Compound	Space group	System	Functional	Remark	Result
Ca3Ga2N4	I41/acd, No. 142	-	r²SCAN	-	magnetic moment 0.00 μB/atom
Sm2MgHfO6	P21/c, No. 14	-	r²SCAN	without LO-TO splitting	highest-frequency Γ mode without LO–TO splitting 693 cm-1
Ba3Fe2O8	C2/m	-	r2SCAN+U	-	theoretical band gap 0.39 eV
KTa3Si6N12	P-62m	-	r²SCAN	-	V/N 12.3 Å3/atom
HgZn4SeS4	I-4, No. 82	-	r2SCAN+rVV10	-	formation energy from the elements -0.79 eV/atom
Ba2MnPd2	P-3m1, No. 164	-	r2SCAN+rVV10	-	magnetic moment 0.00 μB/atom
Ta8Ir8Cu3Ga3Sn5	R3m, No. 160	(0001) slab	r²SCAN	may be polar	surface energy γ 1.93 J m-2
Hf3Zr3Os4Hg3	R3m, No. 160	-	r²SCAN	-	formation energy from the elements -0.32 eV/atom
Li2Ag8Pb5Mg5S20	I-4, No. 82	-	r2SCAN+rVV10	-	mass density 4.65 g/cc; E_compound − E_competing phases 126 meV atom⁻¹; energy of cohesion 3.49 eV/atom
potassium pentavanadate (K3V5O14)	P31m, No. 157	-	HSE	-	theoretical Eg (direct) 3.61 eV
Ni3Ga2Ge	P-6m2, No. 187	-	r²SCAN	-	mass density 7.77 g/cc; E_compound − E_competing phases -13 meV atom⁻¹; energy of cohesion 4.29 eV/atom; N(EF) 0.50 per eV per atom
CoPt2Cu	R-3m	(0001) surface	RPBE	-	adsorption energy of intact O2 (RPBE) -0.57 eV
TaNbSi	P4/mbm	-	r²SCAN	-	mass density 10.34 g/cc; E_compound − E_competing phases 30 meV atom⁻¹; energy of cohesion 6.97 eV/atom; N(EF) 0.52 per eV per atom
MnGaO3	P-1, No. 2	-	r²SCAN	-	V/N 10.9 Å3/atom
KAg3GaTa3O12	P21/m, No. 11	-	GGA-PBEsol	-	formation energy from the elements -1.89 eV/atom
Cs2Ca6Au2PbSb3	P4mm, No. 99	-	r2SCAN+rVV10	the magnetic order is undecided	largest atomic magnetic moment 0.24 μ_B; μ0M 0.02 T; modulus of the electron spin polarization P(EF) 36 %
Na5In2Ga3O10	I-4, No. 82	H interstitial	a hydrogen-like model (on r2SCAN+rVV10's band mass)	a hydrogen-like estimate	ionisation energy of the defect's deepest level with respect to the nearer band edge (HSE06) 0.09 eV; interstitial H donor level below the CBM (HSE06) 0.09 eV
Mn17O4(AsO6)2(AsO4)4	P-1, No. 2	-	r2SCAN+U	-	magnetic moment 0.00 μB/atom
Sr2LaAlO5	Ima2, No. 46	-	HSE	-	theoretical band gap 5.57 eV
SrCa3Lu8O16	Pm, No. 6	-	HSE	-	theoretical Eg (direct) 5.34 eV
RbGaH3	P-1	-	r²SCAN	-	r2SCAN electronic dielectric constant 3.02
CaSnF6	P42/mcm	-	r2SCAN+rVV10, without spin-orbit coupling, over all directions	-	average electron effective mass 0.69 m₀
MoPt2-type WPt2	-	(001) slab	GGA-PBEsol	-	workfunction 5.56 eV
NbFe10Co16Ni8Ga13	Pmm2	-	r²SCAN	-	V/N 11.8 Å3/atom